First-principles data

According to PBE, tetragonal Cd1 Mg4 O5 in No. 87 (constrained to the Mg4ZnO5 lattice) has an average nearest-neighbor distance ⟨d_NN⟩ of 2.042 Å and an average Cd-site bond length (6 nearest neighbors) of 2.230 Å.

At the PET-OMAD-S (machine-learned potential) level, Ge3Sn in P21/m shows an atomic volume of 26 A^3/atom.

According to HSE06@PBE, Ga5Al3N8 in P3m1 has a calculated band-gap energy of 3.7 eV.

At the r2SCAN level, a free-standing 2D crystal of Mg1 S2 Sn1 (uniaxial strain ε_xx = +4%, x ∥ shortest lattice vector) (remark: doubtful) shows an EA of 4.6 eV.

According to PBE, tetragonal Cd1 Mg2 O4 Zn1 in No. 99 (P4mm site ordering, fraction of unlike pairs = 29%) has a cell parameter a of 3.129 Å, a cell length c of 9.018 Å, a crystallographic density D_x of 5.463 g/cc and an average nearest-neighbor distance ⟨d_NN⟩ of 2.106 Å.

At the GFN1-xTB (tight binding) level, Ru (under an applied pressure of 4 GPa) shows a lowest optical phonon frequency at Γ (imaginary shown as negative) of 164.2 1/cm.

At the LDA level, calcite-type CrBO3 shows a largest single-site spin moment (m_max) of 2.683 μB.

At the r2SCAN level, tetragonal Cu1 F6 Li1 Mn1 in No. 102 shows a largest single-site spin moment (m_max) of 3.770 μB.

At the r2SCAN+D3(BJ) level, TiPtSe4 in P2/m (at 4 GPa) shows a maximum distance from Pt to its first-shell neighbors of 2.532 Å and a volume change of -8.327 %.

At the PBEsol level, rhombohedral Pb1 Se1 Te1 Zn1 in No. 160 (remark: doubtful: the cell is unstable against strain in DFT) shows a c11 of 46.70 GPa, a c12 of 30.59 GPa, a c13 of 28.41 GPa, a c33 of 56.65 GPa and a c44 of -14.20 GPa.

According to MACE-MPA-0 (machine-learned potential), hexagonal H7 Re1 Sr3 in No. 194 (+3% uniaxial strain parallel to [0001]) has an atomic volume of 16 A^3/atom.

At the PBE level, monoclinic As2 Br2 Hg1 In2 in No. 5 (applied [001]–[010] shear of +2.25%) shows a total energy per atom referenced to zero strain of 0.430 meV atom⁻¹ and a τ of 0.176 GPa.